First-principles data

PET-OMAD-S (machine-learned potential) run on NaYZnN2 (I4mm) finished: elastic constant C44 = 22.14 GPa
PET-OMat-S+D3(BJ) (machine-learned potential) run on Hf4ZrSe10 (P-3m1) finished: elastic constant C44 = 17.31 GPa, Poisson's ratio (Hill average) = 0.210
PET-OMAD-S (machine-learned potential) run on Ga4C3 (R-3m) finished: elastic constant C44 = 81.94 GPa, Poisson's ratio (Hill average) = 0.236, longitudinal speed of sound in a polycrystal = 6.541 km/s, transverse speed of sound in a polycrystal = 3.846 km/s, elastic Debye temperature = 549.0 K
SevenNet-l3i5 (machine-learned potential) run on Mg3Al2O6 (R3m) finished: elastic constant C44 = 54.30 GPa, Poisson's ratio (Hill average) = 0.345